Compound	Space group	Method	Result
ScGaSiO5	P-1	r2SCAN	mass density 4.11 g/cc; energy above the convex hull of competing phases 64 meV/atom; cohesive energy 6.17 eV per atom
CuLa2O5Y	P21/m, no. 11	r2SCAN	mass density 5.53 g/cc; energy above the convex hull of competing phases 152 meV/atom; cohesive energy 6.41 eV per atom
O9V2W2	R-3c, no. 167	r2SCAN	mass density 7.36 g/cc; energy above the convex hull of competing phases 36 meV/atom; cohesive energy 6.35 eV per atom
Au2WTe4	I-42m	r²SCAN+rVV10	mass density 8.57 g/cc; cohesive energy 3.70 eV per atom
BGeMnO5	Pnnm, no. 58	r²SCAN+U	mass density 4.39 g/cc; energy above the convex hull of competing phases 102 meV/atom
H6SrTh2	P-3m1, no. 164	r2SCAN	mass density 7.17 g/cc; energy above the convex hull of competing phases -5 meV/atom; cohesive energy 3.68 eV per atom; N(E_F) 0.22 per eV per atom
Ca2CuIn	P21/m	r2SCAN	mass density 4.04 g/cc; energy above the convex hull of competing phases 36 meV/atom; cohesive energy 2.95 eV per atom; N(E_F) 0.51 per eV per atom
Ga4N4Ni3SV12	R3, no. 146	r2SCAN	mass density 7.12 g/cc; energy above the convex hull of competing phases 30 meV/atom; cohesive energy 5.09 eV per atom; N(E_F) 0.45 per eV per atom
Ba2CuTe3	Pnma	r2SCAN	mass density 5.65 g/cc; energy above the convex hull of competing phases 69 meV/atom; cohesive energy 3.84 eV per atom; N(E_F) 0.71 per eV per atom
Bi2Co2O5	I4/mmm, no. 139	r²SCAN+U+rVV10	mass density 8.03 g/cc; energy above the convex hull of competing phases 229 meV/atom
F6HfV	R-3, no. 148	r2SCAN	mass density 4.40 g/cc; energy above the convex hull of competing phases 0 meV/atom; cohesive energy 5.73 eV per atom
BaMo2O6	R3m, no. 160	r2SCAN	mass density 5.10 g/cc; energy above the convex hull of competing phases 161 meV/atom; cohesive energy 5.75 eV per atom; N(E_F) 0.19 per eV per atom